Simulation summary

formula & symmetry & system & functional & remark & result \\
\hline
PtNi2CuAl2 & P4mm & - & GGA-PBE & - & mean density of states in a window of roughly ±0.2 eV centred on EF 0.451 states/eV per atom; isotropically averaged Drude plasma energy 5.221 eV; unscreened plasma energy in the basal plane 5.503 eV; c-axis unscreened plasma energy 4.607 eV; directionally averaged resistivity–mean free path product 10.05 10⁻¹⁶ Ω m²; basal-plane ρλ 9.015 10⁻¹⁶ Ω m² \\
niggliite (PtSn) & - & -3% uniaxial strain along [11-20] & r2SCAN meta-GGA & - & mean density of states in a window of roughly ±0.2 eV centred on EF 0.348 states/eV per atom; Fermi-surface average of vF 10.23 10⁵ m/s; strain energy per atom 4.935 meV per atom; applied uniaxial stress (σ > 0 for tension) -2.565 GPa \\
Ru3Co2Cu & Pm & -3% uniaxial strain along [010], other dimensions held & GGA-PBE & - & mean density of states in a window of roughly ±0.2 eV centred on EF 1.261 states/eV per atom; spin polarisation in the vicinity of the Fermi level -18.98 %; maximum local spin moment 1.293 μ_B; strain energy per atom 14.69 meV per atom; applied uniaxial stress (σ > 0 for tension) -13.20 GPa \\
LaNi2P2 & I4/mmm & -2% uniaxial strain along [110] & GGA-PBEsol & - & mean density of states in a window of roughly ±0.2 eV centred on EF 0.398 states/eV per atom \\
LiIr2Tl & P6_3/mmc & - & GGA-PBEsol & - & mean density of states in a window of roughly ±0.2 eV centred on EF 1.047 states/eV per atom \\
WSnSe4 & P-6m2 & -1.2% biaxial strain in the (0001) plane & rev-vdW-DF2 & - & mean density of states in a window of roughly ±0.2 eV centred on EF 0.369 states/eV per atom; strain energy per atom 2.873 meV per atom; average in-plane stress (σxx + σyy)/2 (tensile > 0) -1.683 GPa \\
rocksalt niobium(IV) carbide & Fm-3m & - & r2SCAN meta-GGA & - & mean density of states in a window of roughly ±0.2 eV centred on EF 0.355 states/eV per atom; Fermi-surface average of vF 8.396 10⁵ m/s \\
WMoN & R3m & - & GGA-PBE & - & mean density of states in a window of roughly ±0.2 eV centred on EF 0.548 states/eV per atom; Fermi-surface average of vF 4.003 10⁵ m/s \\
NbAg & Pmma & - & TPSS & - & mean density of states in a window of roughly ±0.2 eV centred on EF 0.611 states/eV per atom; Fermi-surface average of vF 4.645 10⁵ m/s \\
SrAl2TaO6 & P4/mmm & at 2 GPa & GGA-PBEsol & - & mean density of states in a window of roughly ±0.2 eV centred on EF 0.186 states/eV per atom \\
WTi4C5 & R-3m & -2.25% biaxial strain in the (0001) plane & GGA-PBEsol & - & mean density of states in a window of roughly ±0.2 eV centred on EF 0.213 states/eV per atom; strain energy per atom 20.06 meV per atom; average in-plane stress (σxx + σyy)/2 (tensile > 0) -14.72 GPa \\
WC-type niobium(III) nitride & P-6m2 & +2.4% biaxial strain in the (10-10) plane & DFT-LDA & - & mean density of states in a window of roughly ±0.2 eV centred on EF 0.095 states/eV per atom \\
PbSiGe2 & P-4m2 & +1% biaxial strain in the (001) plane & r2SCAN meta-GGA & - & mean density of states in a window of roughly ±0.2 eV centred on EF 0.051 states/eV per atom; strain energy per atom 1.431 meV per atom; average in-plane stress (σxx + σyy)/2 (tensile > 0) 0.995 GPa \\
cobalt monoaluminide (CoAl) & R-3m & +2% biaxial strain in the (0001) plane, other dimensions held & GGA-PBEsol & - & mean density of states in a window of roughly ±0.2 eV centred on EF 0.877 states/eV per atom; Fermi-surface average of vF 3.480 10⁵ m/s; spin polarisation in the vicinity of the Fermi level -34.41 %; maximum local spin moment 0.684 μ_B; strain energy per atom 9.837 meV per atom; average in-plane stress (σxx + σyy)/2 (tensile > 0) 6.504 GPa \\
TaTiC2 & P4/mmm & - & GGA-PBE & - & mean density of states in a window of roughly ±0.2 eV centred on EF 0.299 states/eV per atom; Fermi-surface average of vF 6.956 10⁵ m/s \\
metallic silver (Ag) & Im-3m & - & r2SCAN meta-GGA & doubtful & mean density of states in a window of roughly ±0.2 eV centred on EF 0.269 states/eV per atom \\
Ag3Cu2NiSn2 & Amm2 & - & r2SCAN meta-GGA & - & mean density of states in a window of roughly ±0.2 eV centred on EF 0.390 states/eV per atom \\
ordered Ta0.75Nb0.25C & Pmm2 & +1% uniaxial strain along [001] & GGA-PBE & - & mean density of states in a window of roughly ±0.2 eV centred on EF 0.853 states/eV per atom; strain energy per atom 1.535 meV per atom; applied uniaxial stress (σ > 0 for tension) 4.298 GPa \\
ordered Hf0.5Ti0.5N & Pmmn & -3% biaxial strain in the (001) plane & r2SCAN meta-GGA & - & mean density of states in a window of roughly ±0.2 eV centred on EF 0.339 states/eV per atom; strain energy per atom 36.19 meV per atom; average in-plane stress (σxx + σyy)/2 (tensile > 0) -18.80 GPa \\
PtLiSi & F-43m & - & AM05 & - & mean density of states in a window of roughly ±0.2 eV centred on EF 0.436 states/eV per atom; Fermi-surface average of vF 8.393 10⁵ m/s \\
ordered Ta1.5Nb1.5Si & R32 & - & GGA-PBEsol & - & mean density of states in a window of roughly ±0.2 eV centred on EF 1.136 states/eV per atom \\
Heusler LiNi2Sn & - & - & GGA-PBEsol & - & mean density of states in a window of roughly ±0.2 eV centred on EF 0.597 states/eV per atom; Fermi-surface average of vF 5.474 10⁵ m/s \\
barium silicide (BaSi2) & R-3m & - & GGA-PBEsol & - & mean density of states in a window of roughly ±0.2 eV centred on EF 0.377 states/eV per atom \\
niobium(IV) sulfide (NbS2) & - & 2D slab & AM05 & - & mean density of states in a window of roughly ±0.2 eV centred on EF 0.853 states/eV per atom \\